First-principles data

Compound & System & Theory & Remark & Reaction energy at infinite separation of the adsorbed species [eV] \\
\hline
decomposition of HCHO* into CH₂* and O* over Ir(111) with MeCp preadsorbed at 1.9 × 10¹⁴ cm⁻² & simulation cell of 1.61 nm² in the surface plane & RPBE//rev-vdW-DF2 & not checked against measurements; an adsorbed state may be short-lived & 0.01 \\